| Formula | Symmetry | Method | Heat of formation [eV atom⁻¹] | experiment |
|---|---|---|---|---|
| lithium thioantimonate | R3c, no. 161 | PBEsol | -0.8 | - |
| BiNa₂AsO₆ | R3̄, no. 148 | r2SCAN | -1.3 | - |
| Ba₅Sb₃As | P6₃/mcm, no. 193 | r2SCAN | -1.2 | - |
| BiAg₃S₃ | R3m, no. 160 | r2SCAN+D4 | -0.2 | - |
| Nb₂KCsSe₆ | Cm, no. 8 | r2SCAN+rVV10 | -1.1 | - |
| Lu₄O₅S | P2/m, no. 10 | PBE | -3.2 | - |
| In₃Ru | P4₂/mnm, no. 136 | PBE | -0.1 | - |
| Rb2Os2Mo6O27 | R-3 | r2SCAN+U | -1.7 | - |
| D03 Ni₃Sb | - | r2SCAN | -0.1 | Ni3Sb (δ, Pmmn): formation enthalpy = -75.3 kJ/mol |
| LaNaCs₂As₂ | P4̄m2, no. 115 | r2SCAN | -0.9 | - |
| PdK₂BrF₃ | Pma2, no. 28 | r2SCAN+rVV10 | -2.1 | - |
| KSbP₂S₆ | P2₁, no. 4 | r2SCAN+rVV10 | -0.6 | - |
| Re₂V₅B₈ | Immm, no. 71 | PBE | -0.7 | - |
| RuGaSr₂O₆ | P4/mcc, no. 124 | r2SCAN | -2.3 | - |
| bismuth oxyiodide | I4/mmm, no. 139 | r2SCAN+rVV10 | -1.1 | - |
| NiSnO₄H₂ | P2₁/c, no. 14 | r2SCAN+rVV10 | -1.5 | - |
| NbYB₄ | Cmmm, no. 65 | PBE | -0.6 | - |
| chromium oxybromide | Pmmn, no. 59 | r2SCAN+rVV10 | -1.8 | - |
| Be₂TlF₅ | P31m, no. 157 | r2SCAN+rVV10 | -3.1 | - |
| V₃Fe₃O₁₀ | P1̄, no. 2 | r2SCAN+U | -2.1 | - |
| V2O(PO4)2F2 | I4mm | r2SCAN+U | -2.4 | - |
| CuDyS₂ | P3m1, no. 156 | vdW-DF3-opt2 | -1.5 | - |
| WHgPb₂O₆ | P1̄, no. 2 | r2SCAN | -1.6 | - |
| GaAuNa₄ | I4/mcm, no. 140 | r2SCAN+rVV10 | -0.1 | - |